DFT results

Within r2SCAN+rVV10, Mg<sub>5</sub>Bi<sub>4</sub>Y<sub>15</sub>AsSe<sub>15</sub> [#166] is found to have a ρ<sub>calc</sub> of 5.85 g cm⁻³, a ΔE vs. competing phases of 121 meV/atom, a cohesive energy (E<sub>coh</sub>) of 4.81 eV/atom and a density of states at the Fermi energy of 0.35 per eV per atom. Within r2SCAN+rVV10, vanadium oxide (V<sub>2</sub>O<sub>5</sub>) [#139] is found to have a ρ<sub>calc</sub> of 3.74 g cm⁻³, a ΔE vs. competing phases of 64 meV/atom and a cohesive energy (E<sub>coh</sub>) of 5.89 eV/atom. In experiments on V2O5 (Pmmn), the density is 3.357 g/cm³ and the cohesive energy is 5.6292 eV per atom (0 K).